* a single Ni adatom on Rh(110): PBEsol (remark: the same calculation in r2SCAN+rVV10 missed its lab check on barriers; a lower route may have been missed) energy barrier for the exchange mechanism with a surface atom 0.985 eV
* chlorinated α-Al2O3(0001) slab with a terminal Cl density of 5.1 nm⁻² and a bridging OH density of 5.1 nm⁻², Hf atom (in C9H24HfN3; bonded to 3 N, and to 2 Cl and O of the surface) of the adsorbed product of the step O-H* + Hf(NEtMe)4 → O-Hf(NEtMe)3* + HNEtMe, θ = 0.73 nm⁻²: r²SCAN ΔSCF on r²SCAN+rVV10 geometries (remark: not checked against measurements; the product may have lower forms; less sure for a transition metal in a compound) Hf 4f7/2 XPS chemical shift vs. Hf bonded to 4 N in TEMAHf vapor 3.57 eV, initial-state contribution to the Hf 4f7/2 core-level shift relative to Hf bonded to 4 N in gaseous Hf(NEtMe)4 4.44 eV, final-state relaxation contribution to the Hf 4f7/2 XPS shift relative to Hf bonded to 4 N in the gas-phase Hf(NEtMe)4 molecule -0.87 eV
* La_Hf in the Ru(0001)/a-HfO2/Ru(0001) stack, site in the amorphous HfO2 film with 8 O bonds, 5.4 Å from the electrode's outermost plane at interface 1, 10.5×10¹³ cm⁻²: HSE06 (remark: one site in one model; run without spin) equilibrium defect charge state at the electrode's Fermi level -1 e, change in the electrode's Bader electron count caused by the defect -0.42, distance from the La atom to its nearest bonded neighbour, O 2.300 angstrom, Bader charge on La 2.19 e
* gas-phase dissociative ionization e⁻ + ScH(OiPr)2 → Sc(OiPr)2 + H⁺ + 2 e⁻: ωB97M-V//ωB97X-D3(BJ) (remark: not checked against measurements) thermochemical threshold Eth(0 K) 16.58 eV
* adsorbate-free Cu(111), O atom (bonded to C and Hf, and to Cu of the surface; one of 2 alike) of intact adsorbed Hf(OtBu)4, θ = 0.67 nm⁻²: r²SCAN on r²SCAN+rVV10 geometries initial-state Bader charge of O (no core hole) -1.21 e, q_Bader(O) with the core hole (hole charge included) -0.74 e, extra electrons in the adsorbate's Bader volumes with the core hole relative to the ground state (overestimate of charge transfer) 0.48
* freestanding (-111)-oriented monoclinic Hf0.5Zr0.5O2 (P21/c) thin film with a thickness of 6 cation layers, Hf and Zr alternating plane by plane, bare surfaces, 1 Ba on Hf sites and 1 O vacancy per 44 Å² lateral cell, dopants in the middle layers: LDA on r²SCAN+rVV10 geometries (remark: not checked against measurements) incorporation energy per Ba dopant from rocksalt BaO, with monoclinic HfO2 as by-product 1.693 eV per Ba, absolute difference in vacuum-level step between the doped and undoped films 0.24 eV
* monolayer α-In2Se3-type Ga2SeTe2 whose planes run Te, Ga, Se, Ga, Te from the bottom, in a form that is polar, but stacked as AbBaC, on its own relaxed lattice: PBEsol (remark: not checked against measurements; the gap closes away from the polar form, so it's sensitive to the k-mesh) total energy minus that of the polar structure 23.65 meV per 5-atom cell
* hexagonal gallium nitride, Mg dopant on a Ga site paired with a P dopant on a N site, charge 0, spin 1/2, about C3v symmetry, nucleus: P with 3 Ga at 2.23 Å and 1 Mg at 2.49 Å, part of the defect and with the most spin: PBEsol on HSE06 geometries (remark: the isotropic part lacks core polarization; in a test radical the isotropic part was over 25% off the all-electron value) isotropic ³¹P hyperfine coupling constant 151 MHz, ³¹P anisotropic hyperfine coupling constant b (A∥ = a + 2b) 169 MHz
* otherwise bare InN(10-10), reaction GaCl2* → GaCl* + Cl* (decomposition of an adsorbed fragment; the group's Cl moves to a surface In atom that is three or more bonds from its site, and its Ga atom bonds to a surface N atom that is two bonds from its site) at two bonded surface atoms (In-H and N-GaCl2), 1.61 nm² supercell: r²SCAN+rVV10 (remark: not checked against measurements; the initial surface has a lower form; the surface rearranged as it relaxed) ΔE_rxn -0.68 eV
* zinc-blende Si0.5Ge0.5, Mn dopant on a Si site, an ordered alloy, charge 0, spin 3/2, about C3v symmetry, nucleus: Ge with 3 Si at 2.37 to 2.40 Å and 1 Mn at 2.51 Å, 2.51 Å from the atom with the most spin, mean of 3 alike: PBEsol on HSE06 geometries (remark: may be spin-contaminated; sensitive to the k-mesh; the isotropic part lacks core polarization) isotropic ⁷³Ge hyperfine constant 10.8 MHz, uniaxial part (A∥ − A_iso)/2 of the Ge-73 hyperfine tensor 2.03 MHz
* α-cristobalite SiO2(101) slab bearing 4.9 single silanols (≡Si-OH) per square nanometer of surface, band of the O-H stretch of OH bonded to Hf and Si (one mode per cell) at the reacting site after the step Hf-O-H* + Hf(NMe2)4 → Hf-O-Hf(NMe2)3* + HNMe2 (earlier: HfCl4 binds at O-H and loses Cl as HCl, then H2O replaces the grafted group's Cl with OH, releasing HCl (three times)), 1.6 nm² surface cell: rev-vdW-DF2 (remark: the product may have lower forms) mean bond distance of the stretching bonds 0.985 angstrom
* bixbyite indium oxide, Be dopant on an In site, charge +1, spin 1, on the In site with 6 O at a mean 2.19 Å, about C1 symmetry, nucleus: Be with 3 O at 1.59 to 1.66 Å, part of the defect, 2.95 Å from the atom with the most spin: HSE06 (remark: a lower, rearranged state exists) net p-electron spin within the atom's projector augmented-wave sphere -0.002 electrons
* aqueous cleavage of the Si-Cl bond of Si(SiH3)3-Cl (a cluster model of silicon after a halogen's etch) by water (helped by F⁻), 3 extra explicit H2O, [etchant] = 1 M, direct route, no adduct: r²SCAN-D4/SMD//B3LYP-D4 (remark: this method missed its lab check; another of the molecules may react from a side branch more easily; rough, as its top isn't a saddle) ΔG‡ at 25 °C (maximum rise in G from the reactants or any prior minimum) 38.0 kJ mol⁻¹, log10 of the Eyring rate constant per bond (s⁻¹) at 25 °C and 1 M etchant 6.1
* amorphous In-Ga-Zn-O (In:Ga:Zn = 1:1:2), Zn atom (bonded to 4 O; 2.96 Å from the defect) at an O vacancy with one H 4.3 Å away (charge -1; as H on metal; the missing O was bonded to 2 In and 2 Zn; the metals nearest to the vacant site are In at 1.7 Å, Zn at 1.9 Å, Zn at 2.0 Å, Zn at 2.6 Å and Zn at 3.3 Å): LAK on r²SCAN geometries (remark: such values missed their lab check; a learned potential made the glass; it may ionize in a larger cell; metals trap two of the electrons, and in HSE06 such forms are almost never as stable as charge +1; includes a lasting rearrangement of the glass) zinc-67 quadrupolar coupling C_Q 20.1 MHz
* a-Ga-Zn-O (cation ratio Ga:Zn = 5:1), O atom (bonded to 2 Ga and 1 Zn; 3.15 Å from the defect) at interstitial H (charge -1; as a hydroxyl; nearest metals Ga at 2.2 Å, Zn at 2.5 Å, Ga at 2.5 Å, Ga at 2.7 Å and Ga at 3.1 Å): LAK on r²SCAN geometries (remark: such values missed their lab check; a learned potential made the glass; metals trap two of the electrons; includes a lasting rearrangement of the glass) nuclear quadrupole coupling constant C_Q of ¹⁷O 4.67 MHz
* *CH2CHNH2 → *CHCHNH2 + *H on the Co/Si-terminated CoSi2(110) facet: harmonic transition-state theory on optB88-vdW//rev-vdW-DF2 (remark: the same calculation in rev-vdW-DF2 missed its lab check on barriers) log10 of the forward rate constant in s⁻¹ at 200 °C 3.0, log10 of the forward rate constant in s⁻¹ at 300 °C 4.7, log10 of the forward rate constant in s⁻¹ at 400 °C 5.9, common logarithm of the rate constant of the back reaction in s⁻¹ per site, at 300 °C and unit coverages 5.8, log10 of the probability of reaction per surface impingement from the gas at 300 °C -0.8
* Hf2Si2O5N2 glass, one Ar atom, at one cell's bottleneck, in a ring of 4 Hf, 1 Si and 5 O atoms, centred 1.85 Å from the nearest atom of the undisturbed glass, closest contact Ar to Hf 2.42 Å: transition-state theory on r²SCAN+rVV10 (remark: not checked against measurements; a learned potential made the glass; bonds of the glass change; uncertain by an order of magnitude or more; a real film may be far more permeable) log10 of that cell's dilute-gas permeability in mol/(m s Pa) at 25 °C -88.5, log10 of that cell's dilute-gas permeability in mol/(m s Pa) at 200 °C -61.0, log10 of that cell's dilute-gas permeability in mol/(m s Pa) at 400 °C -47.1, log10 of that cell's dilute-gas permeability in mol/(m s Pa) at 900 °C -33.0
* GeCl4 + (CH3)3CNH2 → GeCl3NHC(CH3)3 + HCl (gas-phase protonolysis): r²SCAN-D4//ωB97X-D3(BJ) (remark: the same calculation in ωB97M-V missed its lab check on activation energies) ΔH‡(298 K) relative to separated reactants on the singlet surface 35.0 kJ mol⁻¹
* elementary step MoO2F2* → MoOF2* + O* on C2H5-covered Mo(110) with 3.6 preadsorbed C2H5 per nm², supercell area of 1.12 nm²: RPBE//rev-vdW-DF2 (remark: the layer rearranges into a higher form than its reference, and a lower one may exist; the clean surface was searched harder than the layer) TS energy shift, covered minus clean surface, gas-referenced 0.48 eV
* clean rutile GeO2(110), ordered monolayer of the alcohol C4H10O (R-OH → RO* + H*, R = butyl, H* on a surface anion), surface density 3.74 molecules per nm², 2 in each cell: rev-vdW-DF2 (remark: not checked against measurements; sensitive to the slab's thickness; protons moved, so the layer isn't quite the equation's product) grafting energy per molecule from the vapour onto the ungrafted surface (favourable when negative) -1.72 eV, reaction energy per unit area relative to the uncoated surface and gas-phase molecules (negative = favorable) -6.4 eV/nm²
* reaction Al(N(CH3)2)2(iPr-amd)* → Al(N(CH3)2)2* + iPr-amd* on Al/Cu-terminated η2-CuAl(001) (axes b < c < a), iPr-amd: N,N'-diisopropylacetamidinate: r²SCAN+rVV10//rev-vdW-DF2 (remark: this method puts whole depositions too far uphill) reaction energy with each species adsorbed separately -0.75 eV
* polar orthorhombic (Pca21) HfO2 with Ca on 6.25% of the cation sites and W on 6.25% of the cation sites, unstressed, a single quasi-random Hf28Ca2W2O64 supercell, uniform P reversal in which polar and spacer layers trade places: r2SCAN (remark: not checked against measurements) energy offset of the reversed-polarization state from the starting state, without dopant migration -4.1 meV per formula unit, half of the polarisation reversal 2P_s along the c-axis 51.3 μC cm⁻²
* baddeleyite (zirconia), N dopant on an O site paired with a Sc dopant on a Zr site, charge -1, spin 1/2, on the O site with 4 Zr at a mean 2.21 Å, about C1 symmetry, nucleus: Sc with 6 O at 2.03 to 2.26 Å and 1 N at 2.56 Å, part of the defect, 2.56 Å from the atom with the most spin: DD-PBE0 on HSE06 geometries (remark: transition-metal guests' couplings missed their lab check; this charge is never the stable one) scandium-45 isotropic hyperfine constant -1.99 MHz, axial anisotropic part b of the scandium-45 hyperfine tensor (A∥ = a + 2b) 5.42 MHz
* bare cubic TaN(100), distorted, reaction MoO2Cl2 → MoO2Cl* + Cl* (dissociative adsorption), 1.54 nm² supercell: rev-vdW-DF2//r²SCAN+rVV10 (remark: not checked against measurements; its electronic state is in doubt; the ideal slab's distortion is peculiar to this cell) best-site reaction energy, separated reactants to product (best of the sites found) -5.03 eV
* amorphous In-Ga-Zn-O (In:Ga:Zn = 1:3:2), metal with a share of the trapped electrons at interstitial H (charge -1; with two electrons trapped on metals): LAK ΔSCF on r²SCAN geometries (remark: not checked against measurements; a learned potential made the glass; without the cell's charged background, about 0.2 eV higher per unit of positive charge; some sites include a lasting rearrangement of the glass; most sites are probably less stable than at charge +1) average Ga 2p binding energy shift for 20 sites occupied by Ga, with respect to the Ga average in the defect-free film -0.47 eV, lowest Ga 2p chemical shift from the mean gallium binding energy in the defect-free film (20 sites where the atom is gallium) -0.99 eV, ΔBE(Ga 2p) relative to the Ga mean in the defect-free film (max of 20 Ga sites) 0.05 eV, average Zn 2p binding energy shift for 6 sites occupied by Zn, with respect to the Zn average in the defect-free film -0.13 eV, lowest Zn 2p chemical shift from the mean zinc binding energy in the defect-free film (6 sites where the atom is zinc) -0.50 eV, ΔBE(Zn 2p) relative to the Zn mean in the defect-free film (max of 6 Zn sites) 0.13 eV
* zinc-blende GaAs (space group F-43m), Cu on Ga's site next to a vacancy of As, charge -1, atom: Cu with 3 As at 2.30 to 2.31 Å, part of the defect: r2SCAN (remark: the vacancy's electrons may be shared out unevenly) ground-state partial charge on copper from Bader analysis 0.17 e
* the reaction CH3CH(CH3)OH* → CH3CH(CH2)OH* + H* on Ru(0001) precovered with 1.3 dmbd per nm², 1.59 nm² cell, dmbd: 2,3-dimethylbutadiene: harmonic transition-state theory on rev-vdW-DF2 (remark: this method missed its lab check on clean surfaces' barriers; may be too fast, as any rise to the separated fragments isn't counted) log10 of the forward rate constant in s⁻¹ at 200 °C 5.5, log10 of the forward rate constant in s⁻¹ at 300 °C 6.7, log10 of the forward rate constant in s⁻¹ at 400 °C 7.5
* fcc Ir(111)/hcp Ru(0001)/fcc Ir(111) junction with 7 atomic layers of Ru, listed from the bottom up, strained by up to 0.4%, close-packed rows parallel, the two leads twinned: r2SCAN (remark: this method missed its lab check; an idealized interface) work of adhesion Wad at the Ru/upper Ir interface 5.50 J/m^2
* a-Ga-Zn-O (cation ratio Ga:Zn = 2:1), Ga atom (with a share of the trapped electrons; neighbours O at 1.91, 1.93 and 1.94 Å; nearest metal Ga at 2.65 Å; 1.49 Å from the defect) at an O vacancy (charge 0; the missing O was bonded to 2 Ga and 1 Zn; nearest metals Ga at 1.4 Å, Ga at 1.5 Å, Zn at 2.1 Å, Zn at 3.1 Å and Ga at 3.1 Å): HSE06 on r²SCAN geometries (remark: such values missed their lab check; a learned potential made the glass) NQCC C_Q for Ga-71 25.2 MHz, electric-field-gradient (EFG) asymmetry η 0.49
* N2 adsorbed on bare wurtzite ZnO(10-10), coverage 0.75 per nm², intact: r²SCAN+rVV10 net charge of the adsorbed species by Bader partitioning 0.01 e, vacuum energy level shift on adsorption -0.22 eV
* hydroxylated anatase TiO2 (001) facet with 4.7 singly coordinated OH groups per nm², surface O atom (bonded to 2 H and Ti; donating an H bond to Br, donating an H bond to O; 0.1 Å above the adsorbate-free surface's top heavy atom) beside reacted HBr (split into Br (with no bond to the surface) and H (on O)), θ = 0.78 nm⁻²: r²SCAN+rVV10 (remark: the real surface's full reconstruction is left out; other products may be lower) minimum bond distance r_min(O–H) 1.02 angstrom, longest O–H bond length 1.08 angstrom, bonded O–Ti distance 1.91 angstrom, H···O distance as donor D in D–H···O 1.51 angstrom, H···Br distance as donor D in D–H···Br 1.86 angstrom
* slab model of the orthorhombic Pca21 Hf0.5Zr0.5O2 (001) surface (free-standing, 6 cation layers), polar axis ∥ c, Hf–Zr alternating planes, 1×2 cell, 2(OH⁻ on +P face + H⁺ on −P face), 2 Sm on Hf and 1 V_O per 53 Å² cell, dopants at the +P surface, in its outermost cation layer: PBEsol on r²SCAN+rVV10 geometries (remark: not checked against measurements; includes a lasting rearrangement of the host; sensitive to the arrangement of H) dopant-induced shift in the vacuum-level step ΔE_vac (P+ surface minus P− surface) -0.28 eV